{"compound": "wurtzite AlN", "system": "Au_{Al}, charge -1, spin 1/2, about C3v symmetry, nucleus: N with 4 Al at 1.91 Å, 3.05 Å from the atom with the most spin", "method": "DFT-HSE06", "¹⁴N principal hyperfine coupling constant (smallest in magnitude) [MHz]": 8.06, "¹⁴N HFC principal value Aii (second largest in magnitude) [MHz]": 8.06, "¹⁴N HFC tensor principal value of greatest magnitude [MHz]": 13.9, "core-polarization contribution to the ¹⁴N isotropic hyperfine coupling constant [MHz]": -1.76}